* zeta-Fe2N-type ditungsten carbide, single chromium impurity atom: r2SCAN (remark: it replaces W; with a chemical potential of 0.0 eV for the replaced atom) heat of solution ΔH_sol from the pure element 0.02 eV